DFT results

wurtzite GaN (P63mc), Cd on Ga's site next to interstitial Ga, charge +1, spin 1/2, about Cs symmetry, nucleus: N with 4 Ga at 1.94 to 1.95 Å, 5.01 Å from the atom with the most spin, mean of 2 alike; hybrid DFT (HSE06) (remark: this charge is never the stable one); principal ¹⁴N hyperfine value (smallest in size) 3.76 MHz; principal ¹⁴N hyperfine value (middle in size) 3.76 MHz; principal ¹⁴N hyperfine value (largest in size) 4.97 MHz; core-polarization part of the isotropic ¹⁴N hyperfine coupling -0.32 MHz
beta-Si3N4 (P63/m), Pd on Si's site, charge -3, spin 1/2, about C1 symmetry, nucleus: N with 3 Si at 1.72 to 1.77 Å, 3.14 Å from the atom with the most spin; hybrid DFT (HSE06); principal ¹⁴N hyperfine value (smallest in size) 3.76 MHz; principal ¹⁴N hyperfine value (middle in size) 3.79 MHz; principal ¹⁴N hyperfine value (largest in size) 6.83 MHz; core-polarization part of the isotropic ¹⁴N hyperfine coupling -0.83 MHz